r2SCAN meta-GGA predicts that Ca2RhIn3 (space group P6_3/mmc) has a reflectivity (450 nm) of 58 %, a reflectivity (550 nm) of 55 %, a reflectivity (633 nm) of 60 % and a reflectivity (650 nm) of 60 %.

r2SCAN meta-GGA gives Pd3Au4Zn (space group C2/m) a real part of the dielectric function at 633 nm of -11 and an imaginary part of the dielectric constant at a wavelength of 633 nm of 17.

r2SCAN meta-GGA predicts that Zr2Ti4Ga3N3 (space group C2/c) has a plasma frequency of 2.54 eV, a Fermi velocity vF (rms) of 3.07 ×10⁵ m/s, a ρ0 × λ of 24.9 ×10⁻¹⁶ Ω m², a lowest free-carrier plasma energy of 1.92 eV, a largest principal plasma frequency of 3.01 eV and a ρλ product along the best axis of 18.5 ×10⁻¹⁶ Ω m².

r2SCAN+rVV10 gives BaZn2As2 (space group Fddd) an As 4p orbital occupancy per atom of 4.8 and a centroid of the occupied As 4p PDOS (E_VBM = 0) of -2.72 eV.

r2SCAN meta-GGA predicts that Ta2Cr4Zn3N3 (space group C2/c) has an EFG Vzz (Ta) of 3.12 ×10²¹ V/m², an EFG asymmetry parameter η at the Ta site of 0.59, a magnitude of the Ta quadrupole coupling constant of 239 MHz and a Ta NQR frequency ν_NQR (highest line) of 49.3 MHz.

r2SCAN meta-GGA gives Ba2CuMoO6 (space group C2/m) a magnetization M of 0.0 μB/atom.

r2SCAN meta-GGA gives CePt2Sn2 (space group P4/nmm) a Sn 5s orbital occupancy per atom of 1.4, an occupied Sn 5s band centre relative to EF of -8.05 eV, a Sn 5p orbital occupancy per atom of 2.7 and an occupied Sn 5p band centre relative to EF of -3.50 eV.

r2SCAN meta-GGA gives Zr4SbAs2P (space group P-6m2) a rigidity modulus of 68.9 GPa, a Young's modulus of 174 GPa, a negative ratio of transverse to axial strain of 0.26, a crystal density of 6.59 g/cm³, a bulk modulus of elasticity of 122 GPa and a universal anisotropy index A^U of 0.83.

r2SCAN meta-GGA gives BaRuZnGa2 (space group P4/mmm) a ρ × λ (worst axis) of 32.1 ×10⁻¹⁶ Ω m².

r2SCAN meta-GGA gives Hf5In4Al (space group P4/mmm) an unscreened intraband plasma energy of 4.79 eV, a smallest principal Drude plasma energy ħω_p of 2.52 eV, a first (lowest) plasmon energy of 14.27 eV, a percentage of solar radiation absorbed by an opaque slab of 45 %, a daylight transmittance of a 10 nm film of 27 % and a hyperbolic window width of 0.00 eV.

r2SCAN+rVV10 gives La6AsTe5 (space group C2/m) a bulk modulus B0 of 61 GPa.

r2SCAN meta-GGA gives Ba5Ag2AuO (space group Cmc2_1) an O 2p orbital occupancy per atom of 5.3 and an occupied O 2p band centre relative to EF of -3.71 eV.